First-principles data

According to r2SCAN+rVV10, CdInSbSe in R3m has an incompressibility of 48 GPa.

At the r2SCAN level, LaNi3Cu2 in P6/mmm shows an incompressibility of 136 GPa.

At the r2SCAN level, Hf2S in P-3m1 shows an incompressibility of 139 GPa.

According to r2SCAN, CrMnB3 in Cmcm has an incompressibility of 233 GPa.

According to r2SCAN, PdCu6Au in P-6m2 has an incompressibility of 164 GPa.

According to r2SCAN, AuCrSe4 in P2/m has an incompressibility of 44 GPa.

According to r2SCAN, LuPdZn in P-62m has an incompressibility of 105 GPa.

According to r2SCAN, Pd2AgSe in Cmcm has an incompressibility of 122 GPa.

According to r2SCAN, K3VO2(SO4)2 in P21 has an incompressibility of 24 GPa.

At the r2SCAN level, Cu2Ru3O8 in C2/m shows an incompressibility of 155 GPa.

According to r2SCAN, Ti4Ni2O in Fd-3m has an incompressibility of 171 GPa.

According to r2SCAN, CuTi(PO4)2 in P21/m has an incompressibility of 39 GPa.

According to r2SCAN, Sc3Rh5Si2 in P4/mbm has an incompressibility of 170 GPa.

According to r2SCAN, Mg2TiPd3 in P4/mmm has an incompressibility of 102 GPa.

According to r2SCAN, HfZr5N5 in C2/m has an incompressibility of 233 GPa.

According to r2SCAN+rVV10, C10H8MnN14 in P-1 has an incompressibility of 15 GPa.

According to r2SCAN, Zr2Co2Sn in Cmmm has an incompressibility of 122 GPa.

According to r2SCAN, Sc2PtGa3 in P3m1 has an incompressibility of 98 GPa.

At the r2SCAN+U level, La2MnFeO6 in P-1 shows an incompressibility of 169 GPa.

According to r2SCAN+rVV10, K2PtAs2 in Cmcm has an incompressibility of 26 GPa.

At the r2SCAN level, Nb2CrSi6 in C222 shows an incompressibility of 170 GPa.

At the r2SCAN level, TaPd6Au in P4/mmm shows an incompressibility of 192 GPa.

At the r2SCAN level, Ho2Co3Si5 in C2/c shows an incompressibility of 151 GPa.

According to r2SCAN, MoCr2Si6 in C222 has an incompressibility of 215 GPa.